r2SCAN run on NbCrB4 [Immm] finished: field gradient Vzz (Nb) = 2.88 ×10²¹ V/m², field gradient's asymmetry (Nb) = 0.03, quadrupole coupling size (Nb) = 22.3 MHz, highest NQR line (Nb) = 3.72 MHz, field gradient Vzz (Cr) = 2.40 ×10²¹ V/m², field gradient's asymmetry (Cr) = 0.41
r2SCAN+U run on VRbF4 [Cmmm, orthorhombic] finished: field gradient Vzz (Rb) = 1.60 ×10²¹ V/m², field gradient's asymmetry (Rb) = 0.04, quadrupole coupling size (Rb) = 5.15 MHz, highest NQR line (Rb) = 2.58 MHz, field gradient Vzz (V) = -6.97 ×10²¹ V/m², field gradient's asymmetry (V) = 0.88
r2SCAN+rVV10 run on Bi5Ba8At [I-4, tetragonal] finished: field gradient Vzz (At) = 5.67 ×10²¹ V/m², field gradient's asymmetry (At) = 0.00
r2SCAN+U run on MgCuAs2O7 [P21/c, monoclinic] finished: field gradient Vzz (Cu) = -19.1 ×10²¹ V/m², field gradient's asymmetry (Cu) = 0.57, quadrupole coupling size (Cu) = 102 MHz, highest NQR line (Cu) = 53.5 MHz, field gradient Vzz (Mg) = 1.12 ×10²¹ V/m², field gradient's asymmetry (Mg) = 0.46
r2SCAN run on RbVO6S [P212121, orthorhombic] finished: field gradient Vzz (Rb) = 1.61 ×10²¹ V/m², field gradient's asymmetry (Rb) = 0.91, quadrupole coupling size (Rb) = 5.20 MHz, highest NQR line (Rb) = 2.94 MHz, field gradient Vzz (V) = 3.89 ×10²¹ V/m², field gradient's asymmetry (V) = 0.60
r2SCAN run on Hf2NbZn [P4/mmm] finished: field gradient Vzz (Hf) = 8.39 ×10²¹ V/m², field gradient's asymmetry (Hf) = 0.00, quadrupole coupling size (Hf) = 684 MHz, highest NQR line (Hf) = 147 MHz, field gradient Vzz (Nb) = 7.83 ×10²¹ V/m², field gradient's asymmetry (Nb) = 0.00
r2SCAN+U+rVV10 run on TlCrGe2Cl8 [P-3] finished: field gradient Vzz (Ge) = -17.4 ×10²¹ V/m², field gradient's asymmetry (Ge) = 0.00, quadrupole coupling size (Ge) = 82.7 MHz, highest NQR line (Ge) = 13.8 MHz
r2SCAN+U+rVV10 run on Mo2Br8Cl [C2/m, monoclinic] finished: field gradient Vzz (Mo) = 5.36 ×10²¹ V/m², field gradient's asymmetry (Mo) = 0.40, quadrupole coupling size (Mo) = 2.85 MHz, highest NQR line (Mo) = 0.831 MHz, field gradient Vzz (Cl) = 20.3 ×10²¹ V/m², field gradient's asymmetry (Cl) = 0.18
r2SCAN+U run on UK2CsF8 [I4/mmm, tetragonal] finished: field gradient Vzz (Cs) = 11.5 ×10²¹ V/m², field gradient's asymmetry (Cs) = 0.00, quadrupole coupling size (Cs) = 0.952 MHz, highest NQR line (Cs) = 0.204 MHz, field gradient Vzz (K) = 0.65 ×10²¹ V/m², field gradient's asymmetry (K) = 0.00
r2SCAN run on InSc5 [Cm, monoclinic] finished: field gradient Vzz (In) = 13.0 ×10²¹ V/m², field gradient's asymmetry (In) = 0.03, quadrupole coupling size (In) = 243 MHz, highest NQR line (In) = 40.5 MHz
r2SCAN run on TaZr3Mg2N6 [C2/m, monoclinic] finished: field gradient Vzz (Mg) = 0.10 ×10²¹ V/m², field gradient's asymmetry (Mg) = 0.99, quadrupole coupling size (Mg) = 0.504 MHz, highest NQR line (Mg) = 0.134 MHz, field gradient Vzz (Ta) = 7.49 ×10²¹ V/m², field gradient's asymmetry (Ta) = 0.76
r2SCAN+rVV10 run on Bi2GaLa [P4/mmm, tetragonal] finished: field gradient Vzz (La) = -2.25 ×10²¹ V/m², field gradient's asymmetry (La) = 0.00, quadrupole coupling size (La) = 11.2 MHz, highest NQR line (La) = 2.40 MHz, field gradient Vzz (Ga) = 5.60 ×10²¹ V/m², field gradient's asymmetry (Ga) = 0.00
r2SCAN run on Ni6Co2W [C2/m, monoclinic] finished: field gradient Vzz (W) = -1.68 ×10²¹ V/m², field gradient's asymmetry (W) = 0.40, field gradient Vzz (Co) = -1.13 ×10²¹ V/m², field gradient's asymmetry (Co) = 0.59, quadrupole coupling size (Co) = 11.5 MHz, highest NQR line (Co) = 2.37 MHz
r2SCAN run on La4Ni3Zn [Pmm2] finished: field gradient Vzz (Zn) = 5.36 ×10²¹ V/m², field gradient's asymmetry (Zn) = 0.68, quadrupole coupling size (Zn) = 15.8 MHz, highest NQR line (Zn) = 4.41 MHz
r2SCAN run on Al5PtCa [P4/mmm, tetragonal] finished: field gradient Vzz (Ca) = 0.80 ×10²¹ V/m², field gradient's asymmetry (Ca) = 0.00, quadrupole coupling size (Ca) = 0.785 MHz, highest NQR line (Ca) = 0.168 MHz
r2SCAN run on Co2Ta3Ti [Fmm2, orthorhombic] finished: field gradient Vzz (Ti) = 2.57 ×10²¹ V/m², field gradient's asymmetry (Ti) = 0.26, quadrupole coupling size (Ti) = 15.3 MHz, highest NQR line (Ti) = 3.27 MHz, field gradient Vzz (Co) = 1.03 ×10²¹ V/m², field gradient's asymmetry (Co) = 0.58
r2SCAN+U run on InFe2O4 [C2/m, monoclinic] finished: field gradient Vzz (Fe) = 10.1 ×10²¹ V/m², field gradient's asymmetry (Fe) = 0.12, field gradient Vzz (In) = 9.23 ×10²¹ V/m², field gradient's asymmetry (In) = 0.01, quadrupole coupling size (In) = 172 MHz, highest NQR line (In) = 28.7 MHz
r2SCAN+rVV10 run on CuC10N2H6I4Cl2 [P-1, triclinic] finished: field gradient Vzz (Cu) = -4.14 ×10²¹ V/m², field gradient's asymmetry (Cu) = 0.06, quadrupole coupling size (Cu) = 22.0 MHz, highest NQR line (Cu) = 11.0 MHz, field gradient Vzz (N) = -5.16 ×10²¹ V/m², field gradient's asymmetry (N) = 0.20
r2SCAN run on Ru3HfSc2 [P4/mmm, tetragonal] finished: field gradient Vzz (Sc) = -0.04 ×10²¹ V/m², field gradient's asymmetry (Sc) = 0.00, quadrupole coupling size (Sc) = 0.232 MHz, highest NQR line (Sc) = 0.050 MHz, field gradient Vzz (Hf) = 0.98 ×10²¹ V/m², field gradient's asymmetry (Hf) = 0.00
r2SCAN run on Ga2Ta5Sb [Fmmm, orthorhombic] finished: field gradient Vzz (Sb) = 12.7 ×10²¹ V/m², field gradient's asymmetry (Sb) = 0.44, quadrupole coupling size (Sb) = 167 MHz, highest NQR line (Sb) = 48.5 MHz
r2SCAN run on SnPd12Mg3 [P4/mmm, tetragonal] finished: field gradient Vzz (Sn) = -0.91 ×10²¹ V/m², field gradient's asymmetry (Sn) = 0.00
r2SCAN run on KPO2NH [R-3, rhombohedral] finished: field gradient Vzz (K) = -0.82 ×10²¹ V/m², field gradient's asymmetry (K) = 0.91, quadrupole coupling size (K) = 1.20 MHz, highest NQR line (K) = 0.679 MHz, field gradient Vzz (P) = -5.05 ×10²¹ V/m², field gradient's asymmetry (P) = 0.69
r2SCAN run on RuMo3 [Pm-3n, cubic] finished: field gradient Vzz (Mo) = 4.50 ×10²¹ V/m², field gradient's asymmetry (Mo) = 0.00, quadrupole coupling size (Mo) = 2.39 MHz, highest NQR line (Mo) = 0.717 MHz, field gradient Vzz (Ru) = 0.00 ×10²¹ V/m²
r2SCAN run on CoMnY [Imma, orthorhombic] finished: field gradient Vzz (Co) = -3.44 ×10²¹ V/m², field gradient's asymmetry (Co) = 0.46, quadrupole coupling size (Co) = 35.0 MHz, highest NQR line (Co) = 7.33 MHz
r2SCAN run on Zn2Ni4Mn2C [I4/mmm, tetragonal] finished: field gradient Vzz (Mn) = -6.73 ×10²¹ V/m², field gradient's asymmetry (Mn) = 0.00, quadrupole coupling size (Mn) = 53.7 MHz, highest NQR line (Mn) = 16.1 MHz, field gradient Vzz (Ni) = 2.63 ×10²¹ V/m², field gradient's asymmetry (Ni) = 0.67
r2SCAN run on Ga4MgSr2Ge3 [P-4m2, tetragonal] finished: field gradient Vzz (Sr) = -1.72 ×10²¹ V/m², field gradient's asymmetry (Sr) = 0.46, quadrupole coupling size (Sr) = 12.7 MHz, highest NQR line (Sr) = 2.08 MHz, field gradient Vzz (Mg) = -1.45 ×10²¹ V/m², field gradient's asymmetry (Mg) = 0.00
r2SCAN run on SrNi4Ga6 [P-6m2] finished: field gradient Vzz (Sr) = -3.44 ×10²¹ V/m², field gradient's asymmetry (Sr) = 0.00, quadrupole coupling size (Sr) = 25.4 MHz, highest NQR line (Sr) = 4.23 MHz
r2SCAN run on Pd9Mg2As [P4/mmm, tetragonal] finished: field gradient Vzz (Mg) = 0.17 ×10²¹ V/m², field gradient's asymmetry (Mg) = 0.00, quadrupole coupling size (Mg) = 0.805 MHz, highest NQR line (Mg) = 0.241 MHz, field gradient Vzz (As) = 1.10 ×10²¹ V/m², field gradient's asymmetry (As) = 0.00
r2SCAN+rVV10 run on In2Rb2Sb2O [C2/m, monoclinic] finished: field gradient Vzz (O) = 10.9 ×10²¹ V/m², field gradient's asymmetry (O) = 0.01, quadrupole coupling size (O) = 6.74 MHz, highest NQR line (O) = 2.02 MHz
r2SCAN+rVV10 run on C12H12Cl4CuN2 [P-1, triclinic] finished: field gradient Vzz (N) = 1.93 ×10²¹ V/m², field gradient's asymmetry (N) = 0.22, quadrupole coupling size (N) = 0.955 MHz, highest NQR line (N) = 0.769 MHz, field gradient Vzz (Cu) = -7.48 ×10²¹ V/m², field gradient's asymmetry (Cu) = 0.04
r2SCAN+rVV10 run on Ta2TeS3 [Imm2] finished: field gradient Vzz (Te) = 28.1 ×10²¹ V/m², field gradient's asymmetry (Te) = 0.23
r2SCAN run on IrMg2Si2 [P4/mbm, tetragonal] finished: field gradient Vzz (Mg) = -0.43 ×10²¹ V/m², field gradient's asymmetry (Mg) = 0.45, quadrupole coupling size (Mg) = 2.08 MHz, highest NQR line (Mg) = 0.601 MHz, field gradient Vzz (Si) = 3.64 ×10²¹ V/m², field gradient's asymmetry (Si) = 0.71